- Li3YBi2 intermetallic (No. 164), (10-10) facet, 16.1 Å slab: DFT-PBEsol (remark: doubtful: it includes the strain energy of another functional's geometry) surface energy per unit area 0.89 J/m^2
- HfTiN2 (P4/mmm), (110) surface, 4.4 Å film: DFT-PBEsol (remark: doubtful: it includes the strain energy of another functional's geometry) surface energy per unit area 1.76 J/m^2
- ordered Na0.5Li0.5AlO2(0 1 0) slab (No. 12), 7.1 Å slab: DFT-PBEsol surface energy per unit area 1.81 J/m^2
- costibite cobalt antimony sulfide(1 0 0) slab, 8.9 Å slab: SevenNet-l3i5 (machine-learned potential) surface energy per unit area 0.88 J/m^2
- tetragonal tungsten(VI) oxide(1 0 0) slab (No. 130), 10.5 Å slab: DFT-PBE (remark: doubtful: it includes the strain energy of another functional's geometry) surface energy per unit area 0.76 J/m^2
- nickeline (nickel arsenide) (No. 194), (11-20) facet, 3.6 Å slab: DFT-PBEsol (remark: doubtful: it includes the strain energy of another functional's geometry) surface energy per unit area 0.79 J/m^2
- TiAs (P63/mmc), (11-20) surface, 7.2 Å film: DFT-r2SCAN (remark: doubtful: it includes the strain energy of another functional's geometry) surface energy per unit area 1.46 J/m^2
- Ga2AlP2As(0 1 0) slab (No. 8), 7.8 Å slab: DFT-PBEsol surface energy per unit area 0.84 J/m^2